Simulation summary

formula	symmetry	case	method	remark	result	experiment
pyrochlore Eu2Sn2O7	-	oxygen-site nitrogen (next to 4 Eu), site fraction 1/28	r2SCAN	doubtful: it includes the strain energy of another functional's geometry	ΔE_sub 5.38 eV	-
Rh2Pt	P-3m1	Ir substituting for Pt, 1 in 9	r2SCAN+SOC	-	DOS within ~0.4 eV of EF 1.442 states/eV per atom	-
cubic ZrAl3	-	zirconium-site niobium, site fraction 1/8	optB88-vdW	-	DOS within ~0.4 eV of EF 0.450 states/eV per atom	-
triclinic ordered Sn0.5GeSi0.5C	P1	-	r2SCAN	-	DOS within ~0.4 eV of EF 0.107 states/eV per atom; E_mix (ref. Ge3SiC2 and Sn3SiC2, both Cm) 39.74 meV atom⁻¹	-
(100) tetragonal Sc2Ti2Sn2O surface	I4/mmm	t_film = 8.2 Å	LDA	-	workfunction 3.75 eV	-
tetragonal Sc4Ru3Pd	P4/mmm	palladium-site platinum, site fraction 1/4	TM	doubtful: it includes the strain energy of another functional's geometry	ΔE_sub -0.67 eV	-
YSc5S6	C2/m	neutral Sc vacancy (site 1 of 3), 36-atom cell	HSE06	-	DOS within ~0.4 eV of EF 0.401 states/eV per atom	-
rhombohedral Pd3NiSe6	R3	selenium-site sulfur (site 1 of 2), site fraction 1/24	r2SCAN+rVV10	doubtful	DOS within ~0.4 eV of EF 0.474 states/eV per atom	-
hexagonal YRh2Sn	P63/mmc	-	PBEsol	-	B0 132 GPa	-
Ti2MoPd	Fm-3m	(110) surface, 11.0 Å film	r2SCAN	-	mean NN distance 2.653 Å; slab thickness between the outermost nuclei 8.732 Å; shortest interatomic distance d_min 2.610 Å	-
Mg2Zn4S5Se	Cm	In substituting for Zn (site 2 of 4), 1 in 12	r2SCAN	-	lattice parameter along the a axis 14.60 Å; unit-cell edge length b 3.925 Å; unit cell dimension c 9.406 Å; ⟨d⟩ from the doped site to its 4 NNs 2.668 Å; ΔV/V (per-atom volumes) 2.435 %	-
tetragonal BaCo2Ge2	I4/mmm	-	SCAN+rVV10	-	DOS within ~0.4 eV of EF 0.443 states/eV per atom	-
(001) tetragonal Fe2Al surface	I41/amd	t_film = 5.6 Å	LDA	-	workfunction 4.35 eV	-
tetragonal Fr4HfTe4	I-42m	-	PBEsol	-	formation energy from the elements -0.96 eV atom⁻¹	-
monoclinic SrCa2Zn5Ga4	C2	-	HSE06	-	DOS within ~0.4 eV of EF 0.305 states/eV per atom; E_mix (ref. SrCa2Zn9 and SrCa2Ga9, both R-3m) -44.25 meV atom⁻¹	-
tetragonal RuPt2NiAl4	I4/mmm	-	r2SCAN	-	DOS within ~0.4 eV of EF 0.317 states/eV per atom	-
BeAg2I4	I-42m	(101) surface, 16.7 Å film	r2SCAN+D4+SOC	-	ionization potential 6.09 eV	-
L12 TiPt3	-	titanium-site tantalum, site fraction 1/8	MACE-MPA-0 (machine-learned potential)	-	ΔE_sub 0.97 eV	-
(100) tetragonal SrVCoP2 surface	I-4m2	t_film = 7.6 Å	MACE-MPA-0 (machine-learned potential)	-	surface energy per unit area 1.31 J/m2	-
ordered InTe0.375Se0.375S0.25	-	nanosheet	r2SCAN+D3(BJ)	doubtful	electron affinity χ 4.17 eV	-
cubic TiCr2	Fd-3m	titanium-site niobium, site fraction 1/8	r2SCAN	-	lattice parameter along the a axis 6.835 Å; ⟨d⟩ from the doped site to its 16 NNs 2.874 Å; ΔV/V (per-atom volumes) 0.504 %	-
rhombohedral Zn3Al2Te6	R3	-	r2SCAN	-	lattice parameter along the a axis 7.425 Å; unit cell dimension c 21.00 Å	-
monoclinic SiO2	C2/m	-	r2SCAN	-	Voigt–Reuss–Hill shear modulus 164.6 GPa; VRH Young's modulus 406.8 GPa; VRH Poisson's ratio 0.236; speed of sound (longitudinal, polycrystalline) 10.81 km/s; polycrystalline transverse sound velocity 6.356 km/s; Debye temperature from elastic wave velocities 1042 K	SiO2 (amorphous): Young's modulus = 73 GPa (bulk), Poisson's ratio = 0.17, longitudinal speed of sound = 5950 m/s (approximate, in silica optical fiber), transverse speed of sound = 3764 m/s (293 K, fused silica), Debye temperature = 495 K (from elastic constants, from low-temperature elastic constants); SiO2 (amorphous, fused quartz): shear modulus = 31.2 GPa (298 K)
(11-20) rhombohedral BaRhCu2 surface	R-3m	t_film = 8.5 Å	SCAN+rVV10	doubtful: it includes the strain energy of another functional's geometry	surface energy per unit area 1.24 J/m2	-
rhombohedral Cs3PSe3	R3m	-	HSE06	-	mean atomic volume 39.0 Å3/atom	-
trigonal ordered NbWS2.5Te1.5	P3m1	neutral tellurium antisite on the sulfur site (site 5 of 5), 36-atom host supercell, chemical potentials taken from the elemental phases	PET-OMat-S (machine-learned potential)	doubtful: it includes the strain energy of another functional's geometry	formation energy E_f 0.95 eV	-
monoclinic Hf6B3N2	C2/m	-	r2SCAN	doubtful	mean atomic volume 14.1 Å3/atom	-
cubic NaCrF6	Fm-3m	-	PBEsol	-	B0 21 GPa	-
(100) tetragonal CoAgAl surface	I4mm	t_film = 8.7 Å	r2SCAN	-	magnetization M 0.38 μB/atom	-
monoclinic IrNi7GeSi7	Pm	-	r2SCAN	-	lattice parameter along the a axis 5.192 Å; unit-cell edge length b 3.358 Å; unit cell dimension c 11.39 Å; conventional-cell β 90.06 °	-
trigonal Ti2NbRu6Al3	P-3m1	-	HSE06	-	computed VBM–CBM gap 0.00 eV	-
Al2PAs	R-3m	Sb substituting for As, 25% Sb	r2SCAN	-	lattice parameter along the a axis 3.649 Å; unit cell dimension c 37.08 Å; ⟨d⟩ from the doped site to its 6 NNs 2.944 Å; ΔV/V (per-atom volumes) 4.107 %	-